Simulation summary

1. hydroxylated monoclinic ZrO2(001), with 7.5 bridging OH per nm², C atom (in C4H10AlO; bonded to H, O and 2 C) of the adsorbed product of the step O-H* + AlMe2(OiPr) → O-AlMe(OiPr)* + CH4, coverage 0.93 per nm²: HSE06 ΔSCF on r²SCAN+rVV10 geometries (remark: its lab check passed, but had no case like this; the product may have lower forms) binding energy Eb of the carbon 1s level with respect to the vacuum level of the surface without adsorbates (calibrated to one measured line) 291.04 eV
2. α-cristobalite SiO₂(101) slab with single (Q3) silanols at a coverage of 4.9 nm⁻², C atom (in C2H6NSb; bonded to 3 H and N; one of 2 alike) of the adsorbed product of the step O-Sb(NMe2)2* + H → O-Sb(NMe2)* + HNMe2 (earlier: Sb(NMe2)3 binds at O-H and loses NMe2 as HNMe2), adsorption density 0.61 nm⁻²: r²SCAN ΔSCF on r²SCAN+rVV10 geometries (remark: its lab check passed, but had no case like this; the product may have lower forms; less sure, as electrons probably drifted into a level that the hole pulls down) binding energy Eb of the carbon 1s level with respect to the vacuum level of the surface without adsorbates (calibrated to one measured line) 290.90 eV
3. fluorinated monoclinic HfO₂(-111) surface (18.3 F/nm²), C atom (bonded to H and 2 C; one of 4 alike) of intact adsorbed benzotriazole, adsorption density 0.76 nm⁻²: HSE06 ΔSCF on r²SCAN+rVV10 geometries (remark: its lab check passed, but had no case like this; the surface is metastable, as it has a lower form; a bond of the surface opens) binding energy Eb of the carbon 1s level with respect to the vacuum level of the surface without adsorbates (calibrated to one measured line) 291.75 eV
4. beta-Si₃N₄ (0001) (clean surface), C atom (bonded to 3 H and Si; C-Si 1.86 Å) of intact adsorbed SiMe3(NHSiMe3), adsorption density 0.67 nm⁻²: HSE06 ΔSCF on r²SCAN+rVV10 geometries (remark: its lab check passed, but had no case like this; the surface is metastable, as it has a lower form; at best metastable, as a reacted form is lower) binding energy Eb of the carbon 1s level with respect to the vacuum level of the surface without adsorbates (calibrated to one measured line) 289.55 eV